Bi₃Zn₂Ti₂La₄AsO₄ [Fmm2] was studied in HSEsol (remark: doubtful: it includes the strain energy of another functional's geometry), where its formation energy referenced to the P4̄m2 phases of La₂TiZnAs₂O₂ and La₂TiZnBi₂O₂ equals 8.420 meV atom⁻¹.